Calculated properties

Within HSE06-D3//r2SCAN+rVV10, H2S adsorbed on α-quartz SiO2(0001) with 9.7 F per nm² (coverage 0.70 per nm², intact) (remark: not checked against measurements) is found to have an E_ads (negative for stable adsorption) of -0.22 eV.